Calculated properties

We ran LDA on monoclinic Ca2Co3Ge2P2Pd (No. 5) (remark: doubtful: it includes the strain energy of another functional's geometry) and found that its E_f is -0.77 eV/atom. When Sc4IrCu3 (I4/mmm) (I4/mmm order with 50% unlike pairs) is calculated with r2SCAN, the E_f is -0.52 eV/atom. We ran HSE06 on IrPtCu2Al2 (Fmm2) and found that its E_f is -0.20 eV/atom. When K3Tl2AuO2Te (P-4m2) is calculated with SevenNet-0 (machine-learned potential), the E_f is -0.86 eV/atom.